Calculated properties

[PBE+D3(BJ)] Ca1 I2 O2 Zr1 (P4mm, no. 99), at a pressure of 2 GPa: volume = 20.9 Å³ per atom